Simulation summary

Compound  Symmetry  Functional  Remark  Result
Ni8GaSi2  C2/m  r2SCAN meta-GGA  -  imaginary part of the interband dielectric function at 0.5 eV 72; imaginary part of the interband dielectric function at 0.75 eV 48; imaginary part of the interband dielectric function at 1 eV 36; imaginary part of the interband dielectric function at 1.25 eV 28; imaginary part of the interband dielectric function at 1.5 eV 22; imaginary part of the interband dielectric function at 2 eV 15
Ca3PuTe4  P4/mmm  r2SCAN+rVV10  -  magnetization M 0.00 μB/atom
SrCaAg2Zn2  P-3m1  r2SCAN meta-GGA  metallic, and in good metals electrons carry most of the heat  bulk modulus divided by modulus of rigidity 2.73; longitudinal elastic wave velocity (v<sub>l</sub>) 3.51 km/s; transverse sound velocity 1.74 km/s; average sound velocity 1.96 km/s; characteristic Debye temperature Θ 201 K; κ<sub>L</sub>,min 0.47 W/m·K
Mo15S19  P63/m  r2SCAN meta-GGA  -  J<sub>s</sub> 0.014 T; degree of spin polarisation at the Fermi energy -17 %
Rb3KTh2Te6  C2/m  r2SCAN+rVV10  -  EFG tensor eigenvalue V<sub>zz</sub> for K 1.41 ×10²¹ V/m²; asymmetry parameter η of the K EFG tensor 0.53; modulus of the potassium nuclear quadrupole coupling e²Qq/h 2.05 MHz; highest nuclear quadrupole resonance frequency of potassium 1.07 MHz; EFG tensor eigenvalue V<sub>zz</sub> for Th -10.4 ×10²¹ V/m²; asymmetry parameter η of the Th EFG tensor 0.86
LaBi<sub>6</sub>O<sub>20</sub>P<sub>4</sub>  #2  r2SCAN meta-GGA  -  stiffness coefficient c<sub>11</sub> 167 GPa; stiffness coefficient c<sub>12</sub> 28.9 GPa; stiffness coefficient c<sub>13</sub> 52.4 GPa; stiffness coefficient c<sub>22</sub> 124 GPa; stiffness coefficient c<sub>23</sub> 47.1 GPa; stiffness coefficient c<sub>33</sub> 109 GPa
AuY<sub>6</sub>Sb<sub>2</sub>  #189  r2SCAN+rVV10  -  Y 4d PDOS at E<sub>F</sub> (states/eV/Y atom) 0.75; Au 5d PDOS at E<sub>F</sub> (states/eV/Au atom) 0.083; Sb 5s PDOS at E<sub>F</sub> (states/eV/Sb atom) 0.013; Sb 5p PDOS at E<sub>F</sub> (states/eV/Sb atom) 0.093
Y2Zn16Al  R3m  r2SCAN meta-GGA  -  density of states at the Fermi energy 0.18 per eV per atom
OsSm<sub>3</sub>  #62  r2SCAN meta-GGA  -  volume per atom 28.3 Å^3/atom
Sr2In7Sn  P-4m2  r2SCAN meta-GGA  -  unscreened free-carrier plasma energy ħω_p 4.75 eV; minimum unscreened plasma energy over polarizations 1.88 eV; lowest bulk plasmon energy 10.91 eV; solar energy absorption of an opaque layer 36 %; luminous transmittance of a 10 nm thick film 15 %; width of the hyperbolic frequency range 0.00 eV
PbZnCl4  I41/amd  r2SCAN+rVV10  -  E<sub>f</sub> -1.40 eV/atom
C8H2CdCl2O4  P21/c  r2SCAN + SOC  -  spin splitting ΔE<sub>VB</sub> 0.00 meV; k-linear spin-splitting coefficient of the valence band 0.00 eV Å; spin-splitting energy ΔE (CB) 0.00 meV; spin-splitting coefficient α<sub>CB</sub> 0.00 eV Å